Ti3WRu2 (P4/mmm), (110) surface, 8.7 Å film by optB86b-vdW → workfunction 4.72 eV
Y2Pd4ZnSi3 (P-4m2), neutral Si vacancy (5-fold site), 30-atom cell, from the pure elements by PET-OMat-S (machine-learned potential) → formation energy 1.45 eV
CuAuNi₂ (I4̄m2, No. 119), (100)-oriented surface, slab thickness = 7.3 Å by LDA → workfunction 4.93 eV
Cu₂UP₂O₁₀ (C2/m, No. 12) by PBEsol → maximum local spin moment 0.611 μB
AlCuMg₂, thin film exposing the (0001) face, slab thickness of about 13 Å, indexed in the ordered cell, Mg atoms nearest the surface replaced with Zn by LDA → workfunction 4.26 eV
Be₂SrN₂ (I4/mcm, No. 140), (101)-oriented surface, slab thickness = 8.9 Å by LDA (remark: doubtful: it includes the strain energy of another functional's geometry) → surface formation energy 1.63 J/m2
Bi₂ZnF₁₂ (P1̄, No. 2) by SevenNet-0+D3(BJ) (machine-learned potential) → mean atomic volume 14.7 Å^3/atom
Ir₂Nb₂Mg (P4/mbm, No. 127), substitutional Ta on the Nb site (Ta_Nb), 1/12 substitution by rev-vdW-DF2 → DOS within ~0.4 eV of EF 0.622 states/eV per atom